{"compound": "o-hafnium oxide", "space_group": "Pca21", "system": "Fe_{i} defect", "method": "HSE", "remark": "a lower state may be missing; this method missed its lab check on levels", "zero-phonon line for hole capture in charge state +1 [eV]": 3.21, "reorganization energy for hole capture by the q = +1 defect [eV]": 0.99, "mean phonon energy Eph for capture of a hole by the +1 charge state [meV]": 61, "Huang–Rhys factor S (lower bound, hole capture, q = +1)": 16.1, "classical hole capture barrier (q = +1) [eV]": 1.24, "emission maximum assuming radiative hole capture by a center of charge +1 [eV]": 2.22}
{"compound": "monoclinic zirconia", "space_group": "P21/c", "system": "Ni_{Zr} defect, μ_tot(q = -2) = 2 μB, μ_tot(q = -3) = 1 μB", "method": "HSE", "remark": "one vibration describes it poorly; from an extrapolated curve; such values missed their lab check", "electron–phonon coupling strength (Huang–Rhys factor) in charge state -3, from the geometry of charge state -2": 72}
{"compound": "reaction 1/3 [CuCl]3(g) + 1/2 SiH4(g) → Cu(s) + 1/2 SiCl2(g) + H2(g)", "method": "RPBE//rev-vdW-DF2", "remark": "this method missed its lab check, putting depositions too far uphill", "electronic contribution to the reaction energy [eV]": -0.05, "Gibbs free energy of reaction at 200 °C and 1 bar partial pressure of each gas [eV]": -0.45, "Gibbs free energy of reaction at 300 °C and 1 bar partial pressure of each gas [eV]": -0.52, "Gibbs free energy of reaction at 400 °C and 1 bar partial pressure of each gas [eV]": -0.60}
{"compound": "a (110) superlattice of perovskite SrTiO3 and SrHfO3", "system": "2 and 2 cation planes in turn, stress-free, space group Pc, pseudocubic axes a ≤ b", "method": "r2SCAN+rVV10", "remark": "this method missed its lab check; the cell is polar, so this may be a frozen ferroelectric's response; omits the quantum motion that keeps real SrTiO3 non-polar", "soft-mode frequency along the a axis [cm-1]": 188, "soft-mode frequency (E ∥ b) [cm-1]": 188, "soft TO mode frequency for E ∥ c [cm-1]": 156, "soft-mode share of the a-axis lattice permittivity": 0.16, "soft-mode share of the b-axis lattice permittivity": 0.16, "c-axis soft-mode contribution normalized to the c-axis ionic dielectric constant": 0.15}
{"compound": "polar orthorhombic (Pca21) HfO2 with Sc on 12.5% of the cation sites and compensating vacancies on 3.12% of the O sites", "system": "(111) film at +2% biaxial strain, one quasi-random Hf28Sc4O62 cell, lowest unconstrained path found for polarization reversal in 32 formula units", "method": "HSE06 on r2SCAN+rVV10 geometries", "calculated Eg (at the transition state) [eV]": 5.37}
{"compound": "a-InGaZnO (In:Ga:Zn = 1:2:1)", "system": "O atom (neighbours Ga at 1.82 Å (which has 4 O), In at 2.12 Å (6 O), In at 2.19 Å (5 O)), no defects, quench #8, broadening = 1 eV, energy calibrated to expt. ZnO peak", "method": "LAK with a full core hole on r2SCAN geometries", "remark": "not checked against measurements; a learned potential made the glass", "absolute height of the 1st of 3 peaks in the oxygen K-edge absorption spectrum [Mb]": 0.96, "X-ray absorption cross-section σ at the 2nd of 3 O K-edge peaks [Mb]": 0.87, "peak absorption cross section σ_peak at the oxygen K edge (3rd peak out of 3) [Mb]": 0.38}
{"compound": "MgCp2 adsorbed on bare TiN(111), ending in Ti", "system": "coverage 1.08 per nm², reacted: split into MgC10H6 (on Ti) and 4 × H (on Ti), 1 Mg-C and 4 C-H bonds opened", "method": "rev-vdW-DF2", "remark": "the same calculation in r2SCAN+rVV10 missed its lab check; other products may be lower", "reactive adsorption energy from the gas (negative if exothermic) [eV]": -8.79}
{"compound": "the reaction AlH3(N(CH3)3)* → AlH2(N(CH3)3)* + H* on Al-terminated NiAl(100)", "method": "rev-vdW-DF2", "remark": "this method missed its lab check", "activation energy (Ea) relative to the adsorbed reactant state [eV]": 0.52, "transition-state energy relative to the gas-phase reactant [eV]": -2.27}
{"compound": "single oxygen vacancy flanked by 2 N that substitute for 2 O, near the interface of amorphous Al2O3 on amorphous InGaZnO4", "system": "z = 0.6 Å into amorphous Al2O3, with z = 0 at interface 1", "method": "HSE", "remark": "one site in one model; involves a charge at which two N have bonded as N2 or its anion", "net magnetic moment (spin only) in charge state +6 [μ_B]": 0.00}
{"compound": "octafluorocyclobutane adsorbed on GaN(0001), with NH2 on three in four of the top Ga atoms and NH3 on the rest", "system": "coverage 0.95 × 10¹⁴ cm⁻², molecular state", "method": "HSE06-D3//r2SCAN+rVV10", "remark": "not checked against measurements; the slab has an unscreened polarization field", "adsorption energy, negative when adsorption is favourable [eV]": -0.26}
{"compound": "N(CH3)2* → CH3NCH2* + H* on η2-CuAl(001) (Al/Cu-terminated, axis convention b < c < a)", "method": "rev-vdW-DF2", "remark": "the barrier may be too low, as DFT didn't follow the whole path", "C-H bond length in the transition state (breaking bond) [Å]": 1.97, "magnitude of the TS imaginary frequency with the slab atoms held fixed [cm-1]": 77, "q_ads(TS), net Bader charge [e]": -0.88, "zero-point energy correction to the forward activation energy [eV]": -0.14}
{"compound": "isolated Os adatom on the clean (010) surface of NiSi (space group Pnma, shortest axis b)", "method": "RPBE", "remark": "the same calculation in r2SCAN+rVV10 missed its lab check on barriers; the thin slab distorts; the surface is metastable, as it has a lower form", "ΔE_hop, easy direction [eV]": 1.487}
{"compound": "tetragonal GaAlSb2", "space_group": "P-4m2", "system": "B_{Sb} defect, ordered phase of the alloy", "method": "r2SCAN+rVV10 with HSE06 band edges", "remark": "a further charge may be stable", "highest thermodynamically stable charge state [e]": 0.00, "lowest stable charge state q [e]": -2}
{"compound": "free-standing θ-Al2O3(010) slab (C2/m) with 12 cation layers", "system": "indices in the a, b, c = 11.8, 2.9, 5.6 Å setting, adsorbate-free", "method": "PBEsol on r2SCAN+rVV10 geometries", "remark": "not checked against measurements", "surface energy σ (mean of both faces) [J m⁻²]": 1.77, "energy above bulk α (corundum, R-3c) [meV per cation]": 389.4, "abs. face-to-face vacuum-level offset [eV]": 0.00}
{"compound": "paratellurite (TeO2)", "system": "gold replacing tellurium", "method": "r2SCAN with HSE06 band edges", "remark": "such peaks were too low in GaN", "emission maximum assuming radiative hole capture by a center of charge -2 [eV]": 1.53}
{"compound": "4H-SiC", "space_group": "P63mc", "system": "S on C's site next to a vacancy of Si, 4H polytype, charge -1, spin 1/2, on the hexagonal site of C and the quasi-cubic site of Si, about C1 symmetry, nucleus: C with 3 Si at 1.79 Å, 3.41 Å from the atom with the most spin", "method": "r2SCAN on HSE06 geometries", "spin density integrated over the atom's Voronoi cell [electrons]": 0.046}
{"compound": "the aqueous cleavage of the Si-N bond of Si(OH)3-NH2 (a cluster model of silicon nitride) by F⁻ with NH4⁺", "system": "3 further explicit waters, etchant at 1 mol/L, its parts already together, a second alternative to the lowest path found, associative path", "method": "ωB97M-V/C-PCM//B3LYP-D4", "remark": "this method missed its lab check; ωB97M-V's Si-N barriers are far below those from measured etch rates", "ΔG‡ at 25 °C (maximum rise in G from the reactants or any prior minimum) [kJ mol⁻¹]": 49.6}
{"compound": "amorphous gallium-zinc oxide (2:1 Ga:Zn)", "system": "Zn atom (bonded to 4 O; 2.96 Å from the defect) at interstitial H (charge -1; as H on metal; nearest metals Ga at 1.6 Å, Ga at 2.7 Å, Zn at 2.8 Å, Zn at 3.0 Å and Ga at 3.0 Å)", "method": "r²SCAN", "remark": "not checked against measurements; a learned potential made the glass; usually not the lowest form at this charge; includes a lasting rearrangement of the glass; without the cell's charged background, about 0.2 eV higher per unit of positive charge; with the core hole its sign may differ", "initial-state Zn 1s binding energy relative to the average for zinc in the defect-free film [eV]": -0.14, "Zn 1s BE shift (initial state only, same atom, defective minus pristine) [eV]": -0.17}
{"compound": "Zr atom occupying an Ru site in amorphous Ru70Ta30", "system": "average over sites", "method": "r²SCAN", "remark": "a learned potential made the glass", "net atomic charge of Zr from Bader analysis [e]": 1.41, "VB(Zr) [Å^3]": 12.6, "atomic magnetic moment of Zr [μ_B]": 0, "separation of the zirconium atom from its closest neighbor [Å]": 2.56}
{"compound": "HfZrO4 (HZO)", "space_group": "Pc", "system": "Ta_{Hf} defect, μ_tot(q = -3) = 0 μB, μ_tot(q = -4) = 1 μB", "method": "HISS", "remark": "the host also self-traps holes; such values missed their lab check", "FWHM at 0 K of the luminescence from hole capture by a centre of charge -4 [eV]": 0.40}
{"compound": "NH2O⁻ attack on Si(OSiH3)(SiH3)2–H (molecular model of native silicon oxide) in water with rupture of the Si–H bond", "system": "3 additional explicit waters, etchant concentration 1 mol/L, associative mechanism, alternative to the lowest-energy path located", "method": "LC-ωPBE-D3(BJ)/SMD//B3LYP-D4", "remark": "this method missed its lab check", "ΔG‡ at 25 °C (maximum rise in G from the reactants or any prior minimum) [kJ mol⁻¹]": 73.9}
{"compound": "α-cristobalite SiO2(101) with 4.9 Q³ silanols/nm²", "system": "N atom (in C8H21N2Sn; bonded to 2 C and Sn; accepting an H bond from O; one of 2 alike) of the adsorbed product of the step O-H* + Sn(tBu)(NMe2)3 → O-Sn(tBu)(NMe2)2* + HNMe2, surface coverage 0.61 nm⁻²", "method": "r2SCAN ΔSCF on r2SCAN+rVV10 geometries", "remark": "its lab check passed, but had no case like this; the product may have lower forms", "N 1s core ionization energy (relative to the vacuum level of the surface with no adsorbate, calibrated using one experimental peak) [eV]": 404.14}
{"compound": "a-InGaZnO (In:Ga:Zn = 2:3:1)", "system": "O atom (bonded to 2 In and 1 Ga; 3.78 Å from the defect) at interstitial H (charge -1; as a hydroxyl; nearest metals Ga at 2.4 Å, Ga at 2.5 Å, In at 2.6 Å, Ga at 2.7 Å and In at 2.9 Å)", "method": "r²SCAN", "remark": "such values missed their lab check; a learned potential made the glass; it may ionize in a larger cell; metals trap two of the electrons, and in HSE06 such forms are almost never as stable as charge +1", "NQCC C_Q for ¹⁷O [MHz]": 5.56, "quadrupole asymmetry parameter η": 0.47}
{"compound": "Ni substituting on the Al site at the (211) twin interface in the θ phase CuAl2", "system": "areal solute density 1/0.74 nm⁻²", "method": "r²SCAN", "remark": "not checked against measurements", "E_seg,min (from a substitutional site in bulk CuAl2, negative if bound) [eV]": -0.76}